Computed values

Task: estimate the HSE06@PBE result for Ta2O5 (Pmmn).
Answer: calculated band gap 4.05 eV
When Ta2O5 (phase not stated) is measured, the band gap is 4.2 eV (300 K).

Task: estimate the GGA-PBEsol result for K2TlBiCl6 (Fm-3m).
Answer: density 3.288 g/cm³, mean distance to the nearest neighbour 2.968 Å, lattice constant a 11.25 Å and mean distance from the K site to its 12 nearest neighbours 3.978 Å

Q: What does revPBE give for Ca2CdGe (Fmmm) (under uniaxial strain of -1% in the [001] direction)?
A: The volume is 26.6 Å³ per atom.

Q: What does PET-OMAD-S (machine-learned potential) give for SnSi5 (P3m1)?
A: The volume is 22.1 Å³ per atom.